DFT results

tetragonal TiPt5P (space group No. 123) | HISS | DOS within ~0.4 eV of E_F 0.395 states/eV per atom
monoclinic WInO4 (space group No. 14) | PBEsol | DOS within ~0.4 eV of E_F 0.397 states/eV per atom
orthorhombic La2Pd4Ga3Si (space group No. 21), Hg substitutional on Ga (4-fold site), 1 in 9 | r2SCAN | DOS within ~0.4 eV of E_F 0.532 states/eV per atom
tetragonal Mn3Pd4Zn (space group No. 139), neutral Pd vacancy defect, 32-atom cell | N12 | DOS within ~0.4 eV of E_F 0.508 states/eV per atom | spin polarisation near the Fermi level 1.63 % | total magnetization of the cell 0.110 Bohr magnetons | maximum spin magnetic moment on a single atom 3.811 Bohr magnetons
orthorhombic In6NPSb4 (space group No. 25), neutral In vacancy defect (next to 2 P and 2 Sb), 24-atom cell | LDA | DOS within ~0.4 eV of E_F 0.412 states/eV per atom
LuGaC (space group P21/m) | PBEsol | DOS within ~0.4 eV of E_F 0.129 states/eV per atom | shear modulus (VRH average) 87.40 GPa | E_Hill 209.7 GPa | Poisson's ratio (Hill) 0.200 | speed of sound (longitudinal, polycrystalline) 4.899 km/s | transverse elastic wave velocity in the polycrystal 3.001 km/s
triclinic NbNi2Te2Se (space group No. 2), neutral Se-on-Nb antisite defect, 36-atom cell | BEEF-vdW | DOS within ~0.4 eV of E_F 0.619 states/eV per atom
tetragonal indium nitride (space group No. 139), under -2.4% of biaxial strain in the (001) plane | PBEsol (remark: doubtful: the average over energy may be far from the value at the Fermi level itself, and can even change the other way) | DOS within ~0.4 eV of E_F 0.100 states/eV per atom
rhombohedral Y4Zn3In (space group No. 166) | BEEF-vdW | DOS within ~0.4 eV of E_F 0.832 states/eV per atom
tetragonal InSn2Sb3 (space group No. 139), Te substitutional on Sb (next to 1 In and 5 Sn), 1 in 15 | PBEsol | DOS within ~0.4 eV of E_F 0.465 states/eV per atom
tetragonal Nb4AlB (space group No. 124) | r2SCAN | DOS within ~0.4 eV of E_F 0.537 states/eV per atom
tetragonal EuTa2O6 (space group No. 123), neutral O vacancy defect (6-fold site), 36-atom cell | PBEsol | DOS within ~0.4 eV of E_F 0.843 states/eV per atom | spin polarisation near the Fermi level 77.77 % | total magnetization of the cell 26.57 Bohr magnetons | maximum spin magnetic moment on a single atom 6.631 Bohr magnetons